Computed values

BLYP gives YLuV₂Se₈ (space group No. 82) (under biaxial strain of +1.5% in the (001) plane) a V/N of 27.0 Å³/atom. HSE06 predicts that InGaNSb (space group No. 6) (remark: doubtful) has a density of states within about 0.2 eV of the Fermi energy of 0.227 states/eV per atom. r2SCAN+rVV10 gives RhPt2 (space group Immm) a V/N of 14.6 Å³/atom. PBEsol gives LaAg₂Pt₃ (space group No. 65) (remark: without LO-TO splitting) a maximum zone-center phonon frequency (no LO-TO splitting) of 253 cm⁻¹. sX-LDA gives zinc-blende BeS (under biaxial strain of -1% in the (110) plane) (remark: without LO-TO splitting) a maximum zone-center phonon frequency (no LO-TO splitting) of 613 cm⁻¹. rev-vdW-DF2 gives LiBaSb (space group No. 187) (in the unit cell of LiBaAs) a lowest zone-center optical phonon frequency (negative if imaginary) of 106.0 cm⁻¹. PBEsol+DMFT gives L12 CrNi₃ (space group No. 221) ([001] axis strained uniaxially by -1%) a highest long-lived on-site d-electron moment in the paramagnetic (PM) phase of 2.704 Bohr magnetons and a largest unscreened (instantaneous) d-shell local moment of 3.201 Bohr magnetons. r²SCAN gives CaLaLiS₃ (space group No. 12) (in the unit cell of CaYLiS₃) (remark: without LO-TO splitting) a maximum zone-center phonon frequency (no LO-TO splitting) of 411 cm⁻¹.